Computed values

AuInSn [P4/nmm] by DFT-PBEsol -> lowest zone-center optical phonon frequency (negative if imaginary) 43.74 cm⁻¹
TiTaAl₂ [I4/mmm] by PET-OMAD-S (machine-learned potential) -> lowest zone-center optical phonon frequency (negative if imaginary) 154.4 cm⁻¹
AuAgCd₂ [Fm-3m] by DFT-PBEsol -> lowest zone-center optical phonon frequency (negative if imaginary) 84.95 cm⁻¹
gamma-titanium monoaluminide, +1.5% equibiaxial strain in (001) by DFT-r2SCAN -> lowest zone-center optical phonon frequency (negative if imaginary) 279.1 cm⁻¹, basal-plane ρe-ph at room temperature 15.54 micro-ohm cm, c-axis electron-phonon resistivity at room temperature 26.64 micro-ohm cm, electron-phonon coupling strength λ 0.393, electron mean free path λ (300 K) 5.835 nm; vs experimental value: unstrained TiAl (phase not stated): resistivity 48.5 μΩ cm (fused sample)